DFT results

| Formula | Space group | Case | measured | Functional | Remark | Calculated smallest valence-to-conduction band gap at the same k-point [eV] |
|---|---|---|---|---|---|---|
| brookite (TiO₂) | - | (001) in-plane biaxial strain of +0.5% | unstrained TiO2 (brookite, Pbca): band gap 3.0 eV | DFT-PBE | - | 2.313 |
| Ge₅O₆ | P2₁/c | - | - | DFT-PBEsol | - | 2.127 |
| half-Heusler HfNiSi | - | (001) in-plane biaxial strain of -1.5% | - | PBE0 | - | 2.151 |
| SnSi₂Ge₃ | P3m1 | (0001) in-plane biaxial strain of +0.5% | - | DFT-r2SCAN | doubtful: the gap is so narrow that the bands may be crossed or inverted | 0.113 |
| GaAl₃S₆ | Cm | - | - | HSE06@PBE | - | 2.769 |
| Rb₂PNO₆ | Pm | - | - | vdW-DF-cx | - | 3.083 |
| Au₂WS₄ | P4̄2m | +1.5% axial strain in the [110] direction | - | GW (G0W0@PBEsol) | - | 1.773 |
| ScAlN₂ | R3m | (101̄0) in-plane biaxial strain of +1.5% | - | GW (G0W0@PBE) | - | 4.327 |